First-principles data

Q: What does RPBE//rev-vdW-DF2 give for the reaction MoO(acac)2(OH)* → MoO(acac)2* + OH* on Mo(110) (acac: acetylacetonate)?
A: The energy barrier for the surface reaction from the adsorbed initial state is 0.56 eV.

Q: What does r2SCAN+rVV10//rev-vdW-DF2 give for the surface reaction CH3CH(CH2)OH_ads → CH3C(CH2)OH_ads + H_ads on single-crystal Ru(0001) (remark: the same calculation in rev-vdW-DF2 missed its lab check)?
A: The energy barrier for the surface reaction from the adsorbed initial state is 0.38 eV.

Q: What does rev-vdW-DF2 give for the surface reaction SiF3_ads → SiF2_ads + F_ads on single-crystal Ir(211) (remark: this method missed its lab check)?
A: The energy barrier for the surface reaction from the adsorbed initial state is 1.00 eV.

Q: What does optB88-vdW//rev-vdW-DF2 give for the surface reaction CH2NH2_ads → CH2NH_ads + H_ads on single-crystal Rh(111) (remark: the same calculation in rev-vdW-DF2 missed its lab check)?
A: The energy barrier for the surface reaction from the adsorbed initial state is 1.33 eV.